Formula, Symmetry, Method, Result
La4AgN, Pmmn, r2SCAN, unscreened plasma energy of free electrons 2.41 eV; least unscreened plasma energy over polarisations 2.18 eV; lowest plasmon 10.26 eV; plasmonic quality −ε1/ε2 at 633 nm 0.30; sunlight absorbed by an opaque piece 44 %; daylight through a 10 nm film 37 %
LaCu2Ga, R-3m, r2SCAN, unscreened plasma energy of free electrons 4.84 eV; least unscreened plasma energy over polarisations 3.58 eV; lowest plasmon 12.45 eV; plasmonic quality −ε1/ε2 at 633 nm 0.56; sunlight absorbed by an opaque piece 38 %; daylight through a 10 nm film 37 %
orthorhombic TlLiTeS3, Cmcm, r2SCAN, unscreened plasma energy of free electrons 2.24 eV; least unscreened plasma energy over polarisations 0.45 eV; lowest plasmon 18.03 eV; sunlight absorbed by an opaque piece 60 %; daylight through a 10 nm film 34 %; width of hyperbolic range 0.55 eV
NiCu6, R-3m, r2SCAN, unscreened plasma energy of free electrons 6.88 eV; least unscreened plasma energy over polarisations 6.61 eV; plasmonic quality −ε1/ε2 at 633 nm 0.98; sunlight absorbed by an opaque piece 26 %; daylight through a 10 nm film 30 %; width of hyperbolic range 0.00 eV
orthorhombic ordered Ta0.5Nb1.5Ni, Fmm2, r2SCAN, unscreened plasma energy of free electrons 3.79 eV; least unscreened plasma energy over polarisations 3.44 eV; lowest plasmon 10.56 eV; plasmonic quality −ε1/ε2 at 633 nm 0.22; sunlight absorbed by an opaque piece 36 %; daylight through a 10 nm film 18 %
orthorhombic AlZnSr2, Amm2, r2SCAN, unscreened plasma energy of free electrons 3.31 eV; least unscreened plasma energy over polarisations 2.17 eV; lowest plasmon 9.89 eV; plasmonic quality −ε1/ε2 at 633 nm 0.49; sunlight absorbed by an opaque piece 46 %; daylight through a 10 nm film 44 %
rhombohedral NbHf4Sc3N8, R-3m, r2SCAN, unscreened plasma energy of free electrons 5.40 eV; least unscreened plasma energy over polarisations 5.30 eV; lowest plasmon 2.81 eV; width of clear window above plasmon 0.00 eV; plasmonic quality −ε1/ε2 at 633 nm 3.4; sunlight absorbed by an opaque piece 27 %
orthorhombic ZnRuSc, Imma, r2SCAN, unscreened plasma energy of free electrons 4.35 eV; least unscreened plasma energy over polarisations 4.22 eV; lowest plasmon 15.33 eV; plasmonic quality −ε1/ε2 at 633 nm 0.24; sunlight absorbed by an opaque piece 38 %; daylight through a 10 nm film 22 %
Ta6Mo5Zn, Immm, r2SCAN, unscreened plasma energy of free electrons 4.41 eV; least unscreened plasma energy over polarisations 4.07 eV; lowest plasmon 23.01 eV; plasmonic quality −ε1/ε2 at 633 nm 0.04; sunlight absorbed by an opaque piece 37 %; daylight through a 10 nm film 17 %
NiRu2PtAl4, R-3m, r2SCAN, unscreened plasma energy of free electrons 4.46 eV; least unscreened plasma energy over polarisations 4.25 eV; lowest plasmon 20.73 eV; sunlight absorbed by an opaque piece 47 %; daylight through a 10 nm film 30 %; width of hyperbolic range 0.00 eV
hexagonal LaGe3, P63/mmc, r2SCAN, unscreened plasma energy of free electrons 6.02 eV; least unscreened plasma energy over polarisations 3.79 eV; lowest plasmon 14.09 eV; sunlight absorbed by an opaque piece 36 %; daylight through a 10 nm film 17 %; width of hyperbolic range 0.16 eV
orthorhombic Al6Ag6Y, Immm, r2SCAN, unscreened plasma energy of free electrons 4.02 eV; least unscreened plasma energy over polarisations 3.64 eV; lowest plasmon 12.26 eV; plasmonic quality −ε1/ε2 at 633 nm 0.31; sunlight absorbed by an opaque piece 33 %; daylight through a 10 nm film 17 %